Calculated properties

compound  symmetry  case  functional  remark  result
beta-trisilicon tetranitride  No. 176  Al replacing Si, charge -1, Cs symmetry, atom: the defect's Al, with 4 N as neighbours  RPBE at r2SCAN's lattice  -  single-atom (Einstein) wavenumber (stiffest axis, with all other atoms held) 538 cm-1
SiH4 adsorbed on Si-terminated ZrSi2(021) (axes c < a < b)  -  -  optB88-vdW//rev-vdW-DF2  the same calculation in rev-vdW-DF2 missed its lab check  adsorption energy (negative if bound) -0.36 eV